Calculated properties

Calculations on Cl at a vacancy trap on the Al sublattice of nickel monoaluminide (space group Pm-3m, no. 221) (Cl with 8 Ni and 5 Al neighbors) with r2SCAN (remark: not checked against measurements; the small cell strains the interstitial, raising its energy; the lone vacancy reconstructs, with one Ni atom moved from its own site to a site of Al) yield an interstitial Cl–vacancy binding energy without zero-point correction (positive = attractive) of 3.96 eV and an interstitial Cl–vacancy binding energy including zero-point energy (positive = attractive) of 4.00 eV. Calculations on Cl at a vacancy trap on the Al sublattice of platinum dialuminide (space group Fm-3m, no. 225) (Cl with 4 Pt and 6 Al neighbors) with PBEsol on rescaled r²SCAN geometries (remark: not checked against measurements; a lower, broken-up form of the interstitial isn't counted) yield an interstitial Cl–vacancy binding energy without zero-point correction (positive = attractive) of 2.57 eV and a Cl–vacancy binding energy (relative to interstitial Cl, positive for attraction, with r2SCAN ZPE correction) of 2.57 eV. Calculations on Cl at a vacancy trap on the Ti sublattice of titanium mononitride (space group Fm-3m, no. 225) (Cl with 6 N and 4 Ti neighbors) with r2SCAN (remark: not checked against measurements; the small cell strains the interstitial, raising its energy) yield an interstitial Cl–vacancy binding energy without zero-point correction (positive = attractive) of 2.65 eV and an interstitial Cl–vacancy binding energy including zero-point energy (positive = attractive) of 2.66 eV. Calculations on Cl at a vacancy trap on the Cu sublattice of copper dialuminide (space group I4/mcm, no. 140) (Cl surrounded by 4 Al and 2 Cu, one Al atom transferred from the Al to the Cu sublattice) with RPBE on rescaled r²SCAN geometries (remark: not checked against measurements) yield an interstitial Cl–vacancy binding energy without zero-point correction (positive = attractive) of 0.66 eV and a Cl–vacancy binding energy (relative to interstitial Cl, positive for attraction, with r2SCAN ZPE correction) of 0.67 eV. With r2SCAN, we obtain for Cl at a vacancy trap on the Ru sublattice of ruthenium aluminide (space group Pm-3m, no. 221) (Cl with 8 Al and 3 Ru neighbors) (remark: not checked against measurements) an interstitial Cl–vacancy binding energy without zero-point correction (positive = attractive) of 3.53 eV and an interstitial Cl–vacancy binding energy including zero-point energy (positive = attractive) of 3.58 eV. With RPBE on rescaled r²SCAN geometries, we obtain for Cl at a vacancy trap on the Si sublattice of nickel monosilicide (space group Pnma, no. 62) (Cl adjacent to 6 Ni) (remark: not checked against measurements; the small cell strains the interstitial, raising its energy) an interstitial Cl–vacancy binding energy without zero-point correction (positive = attractive) of 3.44 eV and a Cl–vacancy binding energy (relative to interstitial Cl, positive for attraction, with r2SCAN ZPE correction) of 3.43 eV.